{"formula": "OH-terminated amorphous HfO2 (6.7 nm⁻² initially) after OH-to-Br exchange of 3.3 nm⁻²", "case": "reaction OH(surface) + 1/2 Br2(g) → Br(surface) + 1/2 O2(g) + 1/2 H2(g), A = 1.20 nm² per surface cell", "xc": "RPBE//r2SCAN+rVV10", "remark": "not checked against measurements; a rebuilt layer, which a real surface needn't reach; one patch of a glass that a learned potential made", "mean reaction energy between zero coverage and this coverage [eV]": 1.53}
{"formula": "Al(111) surface carrying 7.3 adsorbed nitrogen atoms per nm², with no termination before adsorption", "case": "reaction 1/2 N2(g) → N(surface), A = 0.83 nm² per surface cell", "xc": "rev-vdW-DF2//r2SCAN+rVV10", "remark": "r2SCAN+rVV10 missed its lab check; a rebuilt layer, which a real surface needn't reach", "mean reaction energy between zero coverage and this coverage [eV]": -1.65, "average reaction energy from 4.8 per nm² to this coverage [eV]": -1.76}
{"formula": "Cu(100) surface carrying 15.8 adsorbed chlorine atoms per nm², with no termination before adsorption", "case": "reaction HCl(g) → Cl(surface) + 1/2 H2(g), A = 1.01 nm² per surface cell", "xc": "rev-vdW-DF2//r2SCAN+rVV10", "remark": "r2SCAN+rVV10 missed its lab check; a rebuilt layer, which a real surface needn't reach", "mean reaction energy between zero coverage and this coverage [eV]": -0.54}
{"formula": "Si(100)-(2×1), with one H on each dimer atom, after replacing 6.8 H per nm² by I", "case": "reaction H(surface) + HI(g) → I(surface) + H2(g), 1.18 nm² cell", "xc": "HSE06//r2SCAN+rVV10", "remark": "r2SCAN+rVV10 missed its lab check on metals", "mean reaction energy between zero coverage and this coverage [eV]": -0.50, "average reaction energy from 5.1 per nm² to this coverage [eV]": -0.13}